DFT results

Q: What does DFT-r2SCAN give for Ca5Ir3O12 in P-62m (remark: the magnetic order is undecided)?
A: The maximum local moment m_max is 0.73 μ_B, the magnetization is 0.08 T, the modulus of the electron spin polarization P(EF) is 35 % and the energetic preference for ferromagnetism over the lowest-lying alternative ordering is -9 meV per magnetic atom.